SrIrZnSn in R3m, no. 160 / optB86b-vdW (remark: doubtful: it includes the strain energy of another functional's geometry) / ΔH_f -0.40 eV atom⁻¹
Zn₃Hg₂Se₂Te₃ in Cm, no. 8 / DFT (PBEsol) / ΔH_f -0.35 eV atom⁻¹